{"formula": "Al1 Sn3 Sr2 Zn4", "sg": "P4̄m2", "case": "La_Sr, substituted fraction x = 1/8", "xc": "r2SCAN+SOC", "remark": "doubtful: it includes the strain energy of another functional's geometry", "substitution energy [eV]": -0.42}
{"formula": "N2 Sc3", "sg": "P3̄m1", "case": "P_N, substituted fraction x = 1/14", "xc": "PET-MAD-S 1.6 (machine-learned potential)", "substitution energy [eV]": 2.63}
{"formula": "KSnF₃ (potassium trifluorostannate(II))", "sg": "P2₁/m", "case": "Sr_K, substituted fraction x = 1/6", "xc": "DFT-HSE06", "substitution energy [eV]": -0.66}
{"formula": "MoMnGaC", "sg": "P63mc", "case": "N substituting for C, 1 in 8", "xc": "DFT-r2SCAN", "substitution energy [eV]": -0.40}
{"formula": "AuSbS2", "sg": "P-1", "case": "Cd substituting for Sb, 1 in 8", "xc": "AM05", "remark": "doubtful: it includes the strain energy of another functional's geometry", "substitution energy [eV]": 0.52}
{"formula": "La3 O3 Sn1", "sg": "P1̄", "case": "S_O (site 3 of 3), substituted fraction x = 1/12", "xc": "SevenNet-l3i5 (machine-learned potential)", "substitution energy [eV]": 2.68}
{"formula": "ordered TiMoSe₀.₅Te₃.₅", "sg": "P3m1", "case": "Bi_Te (site 2 of 7), substituted fraction x = 1/21", "xc": "optB88-vdW", "remark": "doubtful: it includes the strain energy of another functional's geometry", "substitution energy [eV]": 1.45}
{"formula": "C1 N7 Nb3 Ti5", "sg": "Cm", "case": "W_Nb (site 2 of 2), substituted fraction x = 1/6", "xc": "DFT-r2SCAN", "substitution energy [eV]": 1.98}
{"formula": "Fe1 Ga12 Mn1", "sg": "Amm2", "case": "Al_Ga (next to 1 Fe and 10 Ga), substituted fraction x = 1/24", "xc": "r2SCAN+SOC", "remark": "doubtful: it includes the strain energy of another functional's geometry", "substitution energy [eV]": -0.34}
{"formula": "Mo2 Sb3", "sg": "C2/m", "case": "Bi_Sb (site 3 of 3), substituted fraction x = 1/18", "xc": "SOGGA", "remark": "doubtful: it includes the strain energy of another functional's geometry", "substitution energy [eV]": 0.72}
{"formula": "Te2Se", "sg": "R3m", "case": "P substituting for Se, 1 in 16", "xc": "PET-OMat-S+D3(BJ) (machine-learned potential)", "substitution energy [eV]": 0.96}
{"formula": "Ge5 Se1 Sn1 Te5", "sg": "Pm", "case": "Bi_Sn, substituted fraction x = 1/4", "xc": "r2SCAN+rVV10", "remark": "doubtful: it includes the strain energy of another functional's geometry", "substitution energy [eV]": 0.77}
{"formula": "N3 Nb2 Ta1", "sg": "P3̄m1", "case": "Bi_Nb (site 1 of 2), substituted fraction x = 1/16", "xc": "optB88-vdW", "remark": "doubtful: it includes the strain energy of another functional's geometry", "substitution energy [eV]": 7.00}
{"formula": "Fe4 Mo1 Pt1", "sg": "F4̄3m", "case": "Pb_Mo, substituted fraction x = 1/4", "xc": "DFT-PBEsol", "remark": "doubtful", "substitution energy [eV]": 2.44}
{"formula": "Al2 As1 Ga1 Sb2", "sg": "I4̄m2", "case": "Sn_Ga, substituted fraction x = 1/5", "xc": "DFT-PBEsol", "substitution energy [eV]": 1.06}
{"formula": "Be1 Cd3 Te4", "sg": "P4̄3m", "case": "Zn_Cd, substituted fraction x = 1/12", "xc": "PET-OMat-S (machine-learned potential)", "substitution energy [eV]": 0.00}